tetragonal MgMn<sub>4</sub>Se<sub>5</sub> in I-4, #82 by a study of an altermagnet's splitting in HSE06 (with r2SCAN's k-mesh correction) (remark: from a coarse k-mesh) => HSE06 mean altermagnetic band splitting 0.058 eV
trigonal LiCaCrF<sub>6</sub> in P-31c, #163, double counting: following, kelvin: 600 by PBEsol+DMFT at 600 K, paramagnetic => maximum persistent local moment μ<sub>loc</sub> (one Cartesian component, paramagnetic DMFT) 2.9 μB, largest single-axis instantaneous local moment from dynamical mean-field theory 3.02 μB
KLuBeF6 in P21/m by HSE => calculated E<sub>g</sub>^dir 9.73 eV, calculated density 4.73 g/cm³, decomposition energy ΔE<sub>d</sub> (compound minus competing phases) -13 meV per atom
orthorhombic Y<sub>5</sub>Co<sub>2</sub>Te<sub>2</sub> in Cmcm, #63 by r²SCAN => volume per atom 25 Å³ per atom
tetragonal Tl<sub>2</sub>HgGeTe<sub>4</sub> in I-42m, #121 by r²SCAN => net spin moment 0.0 μB/atom
rhombohedral Sr<sub>2</sub>NI in R-3m, #166, spin polarisation off by r2SCAN+rVV10 => calculated E<sub>g</sub>^dir 2.20 eV
monoclinic FeO(OH)·2H<sub>2</sub>O in P2<sub>1</sub>, #4 by r2SCAN+rVV10 => calculated electronic band gap 2.3 eV
rhombohedral LiNi<sub>3</sub>O<sub>6</sub> in R3, #146 by r2SCAN+U => volume per atom 9 Å³ per atom
TlIr5Se8 in C2/m by HSE => calculated E<sub>g</sub>^dir 0.85 eV
rhombohedral RbDySe<sub>2</sub> in R-3m, #166 by r²SCAN => volume per atom 31 Å³ per atom
tetragonal Gd<sub>2</sub>Au<sub>2</sub>In in P4/mbm, #127 by r²SCAN (remark: the magnetic order is undecided) => highest magnetic moment on any atom 7.11 μB, saturation magnetization 1.44 T, Fermi-level spin polarization magnitude 19 %, E(lowest non-FM order) − E(FM) 3 meV per magnetic atom
rhombohedral HfAs<sub>2</sub>O<sub>7</sub> in R-3, #148 by PBEsol, harmonic => minimum PBEsol ω<sub>opt</sub> at Γ (< 0 if imaginary) -48 cm-1, highest zone-centre vibrational frequency in PBEsol neglecting LO–TO splitting 994 cm-1, lowest phonon frequency at cell-doubling q-points (PBEsol, negative if imaginary) -98 cm-1, largest imaginary phonon frequency from PBEsol (shown as negative, 0 if none) -98 cm-1, maximum lattice vibrational frequency at the PBEsol level 1037 cm-1
TaVMn in Imma by GGA-PBEsol => volume per atom 14 Å³ per atom
monoclinic FeP<sub>2</sub>S<sub>2</sub> in P2<sub>1</sub>/c, #14 by r²SCAN => volume per atom 15 Å³ per atom
Cs3Sr2Br2Cl5 in I4/mmm by r2SCAN0 => calculated E<sub>g</sub>^dir 6.86 eV, calculated density 3.23 g/cm³, decomposition energy ΔE<sub>d</sub> (compound minus competing phases) 9 meV per atom
rhombohedral Cs<sub>2</sub>HBr in R-3m, #166 by r²SCAN => ion-clamped dielectric constant (r²SCAN) 2.68
tetragonal CaHg<sub>2</sub> in I4/mmm, #139 by r²SCAN => net spin moment 0.0 μB/atom
cubic CaMgNiH<sub>4</sub> in P2<sub>1</sub>3, #198 by r²SCAN => volume per atom 11 Å³ per atom
RbCuH2 in C2/c by r²SCAN => calculated density 3.60 g/cm³, crystal binding energy relative to isolated atoms 2.52 eV per atom
monoclinic SrGeV<sub>2</sub>O<sub>8</sub> in C2/m, #12 by r²SCAN => net spin moment 0.0 μB/atom
cubic YPd<sub>3</sub>Be in Pm-3m, #221 by r²SCAN => calculated density 8.51 g/cm³, crystal binding energy relative to isolated atoms 4.73 eV per atom, DOS at E<sub>F</sub> 0.646 per eV per atom
tetragonal Fe<sub>2</sub>MnGa in P4/mmm, #123, double counting: fixed, kelvin: 600 by PBEsol+DMFT at 600 K with a fixed double counting, paramagnetic => gap in the paramagnetic DMFT spectral function 0.0 eV, maximum persistent local moment μ<sub>loc</sub> (one Cartesian component, paramagnetic DMFT) 2.7 μB, largest single-axis instantaneous local moment from dynamical mean-field theory 3.10 μB
LiTlSe2 in P-3m1 by r²SCAN => calculated E<sub>g</sub>^dir 0.81 eV
tetragonal Li<sub>4</sub>Pt<sub>2</sub>AlPb in I-42d, #122 by r²SCAN => net spin moment 0.0 μB/atom